DFT results

crystal	case	theory	remark	log10 of the forward rate constant from the adsorbed state (s⁻¹) at 250 °C
Si(100)-(2×1) surface with one NH$_2$ and one H per dimer and all NH$_2$ groups aligned on one side of the row	reaction Si-H* + MoOCl4 → Si-MoOCl3* + HCl, 1.18 nm² cell, gas at 10 Pa	transition-state theory on optB88-vdW//r2SCAN+rVV10	r2SCAN+rVV10 missed its lab check on sticking probabilities; an electron probably moves on adsorption; with estimated vibrations	2.2
wurtzite CoO(0001) with 5.7 bridging OH per nm² (a model of native cobalt oxide)	reaction [C6H6N]* + Ru(tmm)(CO)3 → [C6H6N]Ru(tmm)(CO)2* + CO (Ru(tmm)(CO)3 = tricarbonyl(trimethylenemethane)ruthenium) at a full inhibitor layer of aniline (bound by aniline + OH* → C6H6N* + H2O; 3.6 per nm²), less one molecule per cell,, 1.40 nm² cell, gas at 10 Pa	transition-state theory on rev-vdW-DF2//r2SCAN+rVV10	not checked against measurements; a higher saddle may lie on the way; from a constrained structure, not a true saddle; the constraint may raise the top; this method nearly closes the oxide's gap; with estimated vibrations	-23.8
Ru(0001) surface covered by disordered RuO$_2$ with 3.8 OH/nm² (Ru native-oxide model)	reaction HfCp(OMe)3 → Hf(OMe)3* + C5H5* (HfCp(OMe)3 = (cyclopentadienyl)trimethoxohafnium), 1.57 nm² cell, gas at 10 Pa	transition-state theory on optB88-vdW//r2SCAN+rVV10	r2SCAN+rVV10 missed its lab check on sticking probabilities; a lower path may exist; includes a change of the surface's moments; includes a rearrangement of the surface; its electronic state is in doubt; one patch of a glass that a learned potential made; with estimated vibrations	-2.4
clean W(110) surface	reaction [C4H9S]* + HfCp(OMe)3 → OMe* + [C4H9S]Hf(C5H5)(OMe)2 (HfCp(OMe)3 = (cyclopentadienyl)trimethoxohafnium) at a full inhibitor layer of butanethiol (bound by BuSH → C4H9S* + ½ H2; 6.1 per nm²), less one molecule per cell,, 1.48 nm² cell, gas at 10 Pa	transition-state theory on rev-vdW-DF2//r2SCAN+rVV10	not checked against measurements; from a constrained structure, not a true saddle; the reference layer relaxed to a lower form; with estimated vibrations	-29.0